{"compound": "Cd₃SeTe₂", "space_group": "I4/mmm", "system": "3 GPa", "method": "BEEF-vdW", "volume [Å^3/atom]": 26.5}
{"compound": "C6H16Al2Cl4N2", "space_group": "P-1", "method": "r2SCAN+D3(BJ)", "unit cell dimension a [Å]": 6.702, "b lattice parameter [Å]": 7.271, "unit cell dimension c [Å]": 8.035, "ρ [g/cc]": 1.544, "⟨d_NN⟩ [Å]": 1.310, "minimum first-shell distance around Cl [Å]": 2.117}
{"compound": "Fe4Ni8In3Ga", "space_group": "Pm-3m", "method": "MACE-MPA-0 (machine-learned potential)", "lowest zone-centre optic mode frequency (negative when imaginary) [cm⁻¹]": -35.28}
{"compound": "CGe₅HfSi₅", "space_group": "P3m1", "method": "LDA", "DOS near E_F (about ±0.4 eV) [states/eV per atom]": 0.317}
{"compound": "B₂KO₆Sb", "space_group": "R3̄", "method": "HSE06", "unit cell dimension a [Å]": 4.892, "unit cell dimension c [Å]": 18.39, "ρ [g/cc]": 3.638, "⟨d_NN⟩ [Å]": 1.572}
{"compound": "FeIr₈", "space_group": "I4/mmm", "method": "PBEsol+SOC", "net magnetization [μ_B/atom]": 0.18}
{"compound": "Al₃B₂P₅", "space_group": "R3m", "method": "r2SCAN", "volume [Å^3/atom]": 16.9}
{"compound": "BrCl₃GaNa", "space_group": "Cm", "system": "uniaxial strain ∥ [010]: -3.6%", "method": "r2SCAN", "electron band mass [mₑ]": 0.64}
{"compound": "CsRbK2Pt2Te4", "space_group": "C2", "system": "+0.5% biaxial strain in the (010) plane", "method": "HSE06", "unit cell dimension a [Å]": 9.169, "b lattice parameter [Å]": 10.73, "unit cell dimension c [Å]": 8.073, "ρ [g/cc]": 5.580, "⟨d_NN⟩ [Å]": 3.042, "minimum first-shell distance around Pt [Å]": 2.649}
{"compound": "Au₂CoSc₃", "space_group": "P4/mmm", "method": "MACE-MPA-0 (machine-learned potential)", "Hill-averaged shear modulus G_H [GPa]": 38.78, "Young's modulus E in the Hill approximation [GPa]": 102.1, "single-crystal elastic constant C11 [GPa]": 146.1, "single-crystal elastic constant C12 [GPa]": 59.71, "single-crystal elastic constant C13 [GPa]": 74.58, "single-crystal elastic constant C33 [GPa]": 123.6}
{"compound": "C₂H₅N₁₁O₂", "space_group": "P1̄", "method": "rVV10", "computed band gap [eV]": 1.81}
{"compound": "GePb₂SSn₂Te₄", "space_group": "Imm2", "system": "ε_biax = +1% in the (001) plane", "method": "SevenNet-l3i5 (machine-learned potential)", "volume [Å^3/atom]": 32.6}
{"compound": "Be₂S₄TeZn₃", "space_group": "R3m", "method": "r2SCAN", "computed lowest direct band-gap energy E_dir [eV]": 1.893}
{"compound": "Fe5PtZnNi3", "space_group": "P4mm", "method": "N12", "net magnetization [μ_B/atom]": 1.45}
{"compound": "In₃S₂Se₂", "space_group": "C2/m", "method": "PBEsol", "volume [Å^3/atom]": 24.7}
{"compound": "Pt₃S₃Se₂Te", "space_group": "P3m1", "system": "ε_biax = -1% in the (0001) plane", "method": "rev-vdW-DF2", "volume [Å^3/atom]": 19.7}
{"compound": "NbCrPt6", "space_group": "P-6m2", "method": "MACE-MPA-0 (machine-learned potential)", "compression modulus [GPa]": 234}
{"compound": "Co₆FeMn₅", "space_group": "Cmmm", "method": "MACE-MPA-0 (machine-learned potential)", "compression modulus [GPa]": 178}
{"compound": "V2Pd3Pt3", "space_group": "Pmmm", "system": "on the lattice of Nb2Pd3Pt3", "method": "PBEsol", "net magnetization [μ_B/atom]": 0.14}
{"compound": "Cr₄MoTaTi₂", "space_group": "Pmmm", "method": "PBEsol", "remark": "without LO-TO splitting", "highest optical phonon frequency at Γ [cm⁻¹]": 316}
{"compound": "C₁₈H₁₆O₄S₂", "space_group": "P2₁/c", "system": "4 GPa", "method": "rVV10", "remark": "doubtful: the cell isn't fully relaxed", "directionally averaged hole effective mass (harmonic mean) [mₑ]": 2.163}
{"compound": "Ge₅S₆", "space_group": "C2/m", "method": "PBEsol", "ρ [g/cc]": 4.376, "⟨d_NN⟩ [Å]": 2.523, "unit cell dimension a [Å]": 6.345, "b lattice parameter [Å]": 11.00, "unit cell dimension c [Å]": 6.390, "interaxial angle β in the conventional cell [°]": 109.1}
{"compound": "Fe₂S₄V", "space_group": "Cm", "method": "r2SCAN", "remark": "doubtful: the cells may be in different spin or electronic states, so their differences needn't come from the stated change", "unit cell dimension a [Å]": 11.74, "b lattice parameter [Å]": 3.240, "unit cell dimension c [Å]": 5.645, "ρ [g/cc]": 4.974, "⟨d_NN⟩ [Å]": 2.243, "interaxial angle β in the conventional cell [°]": 115.3}
{"compound": "InO₃Sb", "space_group": "Pnma", "method": "MS-PBEl", "remark": "doubtful: it includes the strain energy of another functional's geometry", "formation energy from the elements [eV/atom]": -1.26}
{"compound": "C₇H₃ClN₂O₂", "space_group": "P1̄", "system": "6 GPa", "method": "LDA", "electron band mass [mₑ]": 3.59}
{"compound": "As₂BeC", "space_group": "I4̄2d", "method": "HSE06", "computed band gap [eV]": 0.19}
{"compound": "Rb2NaP", "space_group": "P63/mmc", "method": "r2SCAN", "formation energy from the elements [eV/atom]": -0.36}
{"compound": "C₄CaCo₄Sr", "space_group": "I422", "method": "r2SCAN+rVV10", "formation energy from the elements [eV/atom]": 0.20}
{"compound": "AsRuSr", "space_group": "P4/nmm", "method": "PBEsol+DMFT", "computed band gap [eV]": 0.00}
{"compound": "B2PAs", "space_group": "R3m", "system": "+2.4% biaxial strain in the (10-10) plane", "method": "PBEsol", "lowest zone-centre optic mode frequency (negative when imaginary) [cm⁻¹]": 178.2, "average ε_∞": 9.751, "zero-frequency electronic refractive index (directional average)": 3.123}
{"compound": "Sc2Hf2Pd9Pt3", "space_group": "Cm", "method": "PBEsol", "volume [Å^3/atom]": 15.4}
{"compound": "Ni2Al3", "space_group": "I4/mmm", "method": "rev-vdW-DF2", "formation energy from the elements [eV/atom]": -0.52, "observed": "Ni2Al3 (δ, P-3m1): formation enthalpy -283 kJ/mol (298 K)"}